First-principles data

In the lab, Pt (Fm-3m) shows a shear modulus of 61 GPa (polycrystal, 291 K, pure, cast), a longitudinal speed of sound of 3.96 km/s (polycrystal, 293 K) and a transverse speed of sound of 1.67 km/s (polycrystal, 293 K). In the lab, Pt (fcc, Fm-3m) shows a Young's modulus of 168 GPa. In the lab, Pt (phase not stated) shows a Poisson's ratio of 0.39 (polycrystal, annealed, 99.99% pure). With CHGNet 0.3.0 (machine-learned potential), we obtain for Pt (R-3m) a G$_{Hill}$ of 24.74 GPa, a Hill Young's modulus E$_H$ of 71.63 GPa, a ΔE vs. FCC of 2.87 meV/atom, a ν$_{VRH}$ of 0.448, a v$_L$ (polycrystal) of 3.562 km/s and a transverse elastic wave velocity in the polycrystal of 1.096 km/s. Calculations on CaSO3 (P21/c) with MACE-MPA-0 (machine-learned potential) yield a G$_{Hill}$ of 31.71 GPa, a Hill Young's modulus E$_H$ of 81.60 GPa, a ν$_{VRH}$ of 0.287, a v$_L$ (polycrystal) of 6.111 km/s, a transverse elastic wave velocity in the polycrystal of 3.341 km/s and a θ$_D$ from the mean sound velocity of 459.7 K. With PET-OMat-S (machine-learned potential), we obtain for Sc$_2$TiZnN (P4/mmm) a G$_{Hill}$ of 83.94 GPa, a Hill Young's modulus E$_H$ of 203.5 GPa, an elastic stiffness coefficient c$_{11}$ of 238.8 GPa, an elastic stiffness coefficient c$_{12}$ of 43.08 GPa, an elastic stiffness coefficient c$_{13}$ of 61.45 GPa and an elastic stiffness coefficient c$_{33}$ of 253.8 GPa. With CHGNet 0.3.0 (machine-learned potential), we obtain for ordered LiTaSe$_{0.5}$Te$_{1.5}$ (P3m1) (P = 4 GPa) a G$_{Hill}$ of 21.66 GPa, a Hill Young's modulus E$_H$ of 59.03 GPa, an elastic stiffness coefficient c$_{11}$ of 96.70 GPa, an elastic stiffness coefficient c$_{12}$ of 63.22 GPa, an elastic stiffness coefficient c$_{13}$ of 57.46 GPa and an elastic stiffness coefficient c$_{33}$ of 95.50 GPa. Calculations on NiAs-type ZrTe (P63/mmc) with PET-OMAD-S (machine-learned potential) yield a G$_{Hill}$ of 63.21 GPa, a Hill Young's modulus E$_H$ of 155.9 GPa, an energy difference ΔE with respect to the P$\bar{6}$m2 phase of 67.32 meV/atom, a ν$_{VRH}$ of 0.233, a v$_L$ (polycrystal) of 4.822 km/s and a transverse elastic wave velocity in the polycrystal of 2.845 km/s. Calculations on RbTlSc$_2$S$_4$ (P$\bar{6}$m2) with r2SCAN yield a G$_{Hill}$ of 31.73 GPa, a Hill Young's modulus E$_H$ of 79.58 GPa, an elastic stiffness coefficient c$_{11}$ of 97.45 GPa, an elastic stiffness coefficient c$_{12}$ of 32.71 GPa and an elastic stiffness coefficient c$_{13}$ of 29.86 GPa. Experiment gives ZnTe (F-43m) a shear modulus of 23.5 GPa and a Young's modulus of 61 GPa (literature aggregate value). Calculations on ZnTe (R3m) with LDA yield a G$_{Hill}$ of 26.04 GPa, a Hill Young's modulus E$_H$ of 67.50 GPa, an elastic stiffness coefficient c$_{11}$ of 92.85 GPa, an elastic stiffness coefficient c$_{12}$ of 40.45 GPa and an elastic stiffness coefficient c$_{13}$ of 30.60 GPa. Calculations on K$_5$CuP$_2$ (R$\bar{3}$m) with PET-OMat-S (machine-learned potential) yield a G$_{Hill}$ of 12.34 GPa, a Hill Young's modulus E$_H$ of 30.55 GPa, an elastic stiffness coefficient c$_{11}$ of 35.39 GPa, an elastic stiffness coefficient c$_{12}$ of 16.90 GPa, an elastic stiffness coefficient c$_{13}$ of 5.66 GPa and an elastic stiffness coefficient c$_{33}$ of 47.70 GPa.